DFT results

| compound | symmetry | system | method | remark | highest phonon wavenumber at q = 0 (without LO–TO splitting) [cm-1] |
|---|---|---|---|---|---|
| HfRh | Pm-3m, cubic | - | PBEsol | without LO-TO splitting | 148 |
| PtRhAl2 | Fm-3m, cubic | - | PBEsol | without LO-TO splitting | 318 |
| TaV3Ge2C2 | P3m1, trigonal | - | MACE-MPA-0 (machine-learned potential) | without LO-TO splitting | 562 |
| Ta2V3Mn | R-3m, rhombohedral | on the lattice of Zr2V3Mn | r2SCAN | without LO-TO splitting | 356 |
| LaPt3Al2 | P6/mmm, hexagonal | +6.75% shear strain between [0001] and [11-20] | r2SCAN | without LO-TO splitting | 387 |
| CdGaSn2 | P4/mmm | - | PET-MAD-S 1.6 (machine-learned potential) | without LO-TO splitting | 120 |
| SrAu2SiSSe3 | P1 | - | r2SCAN | without LO-TO splitting | 489 |
| Cs2ZnF4 | I4/mmm, tetragonal | - | HSEsol+SOC | without LO-TO splitting | 388 |
| BaAg2Te2 | I4/mmm | - | r2SCAN | without LO-TO splitting | 127 |
| Ti6Zn2C | P4/mmm, tetragonal | - | HSE06 | without LO-TO splitting | 729 |
| Ag2TlBSe4 | I-4 | - | PBEsol | without LO-TO splitting | 531 |
| NaLi3Se2 | P-4m2, tetragonal | - | PET-MAD-S 1.6+D3(BJ) (machine-learned potential) | without LO-TO splitting | 410 |